We ran RPBE//rev-vdW-DF2 on the reaction Me-amd* → CH3CNCH3* + CH3N* on Al-terminated RuAl(100) (Me-amd: N,N'-dimethylacetamidinate) and found that its activation energy from the adsorbed reactant is 1.40 eV.